DFT results

We ran HSE on Np2Ni2In (space group P4/mbm) (remark: not the ground state) and found that its net moment is 1.6 μB/atom.
We ran r²SCAN on elpasolite CrNaRb$_{2}$F$_{6}$ (110) (5.9 Å film) and found that its net moment is 0.3 μB/atom.
We ran r²SCAN on Al$_{2}$Mn$_{2}$V$_{3}$ (10$\bar{1}$1) (space group R$\bar{3}$m) (3.5 Å film) (remark: doubtful) and found that its net moment is 1.0 μB/atom.
We ran r²SCAN on MnCoPtNi6 (space group Cm) and found that its net moment is 1.1 μB/atom.
When a (110)-oriented film of Al$_{2}$Ni$_{2}$PtRu (about 8 Å thick, with Ag for the outermost Al) is calculated with optPBE-vdW, the net moment is 0.1 μB/atom.
When the (11-20) surface of Mn4AlC2As (space group P-6m2) (7.3 Å film) is calculated with GGA-PBEsol, the net moment is 0.9 μB/atom.
When Ni$_{8}$Ti (100) (space group I4/mmm) (7.4 Å film) is calculated with GGA-PBEsol, the net moment is 0.3 μB/atom.
We ran HSE on Co$_{2}$Rh (100) (space group P4/nmm) (6.5 Å film) and found that its net moment is 1.7 μB/atom.
When RuMnLaP$_{2}$ (100) (space group I$\bar{4}$m2) (8.0 Å film) is calculated with r²SCAN, the net moment is 0.5 μB/atom.
When the (0001) surface of EuHg3 (space group P63/mmc) (7.6 Å film) is calculated with r²SCAN (remark: not the ground state), the net moment is 1.9 μB/atom.
We ran OFR2 on Al$_{3}$Co$_{8}$B (space group P422) and found that its net moment is 0.8 μB/atom.
We ran MGGAC on ThCo2P2 (space group P4/nmm) and found that its net moment is 0.1 μB/atom.
We ran r²SCAN+rVV10 on the (001) surface of CoGeO3 (space group C2/c) (7.4 Å film) and found that its net moment is 0.6 μB/atom.
When NiCo$_{3}$ (space group Pmmn) is calculated with GGA-PBEsol, the net moment is 1.4 μB/atom.
When NiCo$_{4}$Ru (110) (space group Amm2) (5.3 Å film) is calculated with GGA-PBEsol, the net moment is 1.2 μB/atom.
We ran r²SCAN on AlPt$_{3}$Fe$_{2}$ (010) (space group Cmmm) (5.8 Å film) and found that its net moment is 1.2 μB/atom.
We ran BEEF-vdW on a (110)-oriented film of Al$_{5}$IrFe$_{4}$ (about 8 Å thick, with In for the outermost Al) and found that its net moment is 0.8 μB/atom.
We ran r²SCAN+rVV10 on the (100) surface of CaNi2O5 (space group Pmmn) (7.2 Å film) and found that its net moment is 0.2 μB/atom.
When Ga$_{3}$Fe$_{2}$ (0001) (space group P$\bar{3}$m1) (4.9 Å film) is calculated with r²SCAN, the net moment is 0.7 μB/atom.
When MnTiO$_{4}$ (100) (space group I$\bar{4}$m2) (7.4 Å film) is calculated with BLYP, the net moment is 0.5 μB/atom.
We ran r²SCAN+rVV10 on Co$_{3}$Al$_{2}$NiPt$_{4}$ (space group Amm2) and found that its net moment is 0.7 μB/atom.
We ran HISS on Au$_{2}$TiHf (space group C2/m) and found that its net moment is 0.4 μB/atom.
We ran r²SCAN on Ta3Co8Sn (space group R3m) and found that its net moment is 0.9 μB/atom.
When NiPt$_{3}$ (11$\bar{2}$0) (space group R$\bar{3}$m) (8.2 Å film) is calculated with HSE, the net moment is 0.7 μB/atom.